With r²SCAN ΔSCF on r²SCAN+rVV10 geometries, we obtain for a C atom (in a molecule with no bond to the surface; bonded to H, 2 C and Ru; C-C 1.44 to 1.52 Å, C-Ru 2.16 Å; one of 4 alike) of intact adsorbed (benzene)(1,3-cyclohexadiene)ruthenium on hydroxylated α-cristobalite SiO2(101) (single silanols, 4.9 OH/nm²) (surface concentration Γ = 0.61 nm⁻²) (remark: its lab check passed, but had no case like this) an E_B(C 1s) (adsorbate-free surface E_vac = 0, calibrated to one experimental line) of 289.36 eV.